PBE predicts that ordered Sn0.1Ge0.8Si0.1 [No. 8] has a ΔE_f of 0.03 eV per atom.

PET-MAD-S 1.6 (machine-learned potential) gives Al4As5B2N [No. 156] a ΔE_f of 0.04 eV per atom.

LDA gives CuZn [No. 166] a ΔE_f of -0.08 eV per atom. Experimentally, CuZn (β′, Pm-3m) has a formation enthalpy of -23.45 kJ/mol, or -0.1215 eV/atom (298 K).

LAK gives HfPd4Se5Te5 [No. 156] (remark: doubtful: it includes the strain energy of another functional's geometry) a ΔE_f of -0.29 eV per atom.

PBE gives beta-germanium nitride [No. 176] (P63 starting geometry) (remark: doubtful: it includes the strain energy of another functional's geometry) a ΔE_f of -0.06 eV per atom. Experiment gives Ge3N4 (phase not stated) a formation enthalpy of -65.27 kJ/mol (298 K).

SevenNet-0 (machine-learned potential) gives AlO8Si2Ta [No. 119] a ΔE_f of -2.73 eV per atom.

PBEsol gives LiPtIn2 [Fm-3m] a ΔE_f of -0.53 eV per atom.

PBEsol gives VSnO4 [Cmmm] a ΔE_f of -2.05 eV per atom.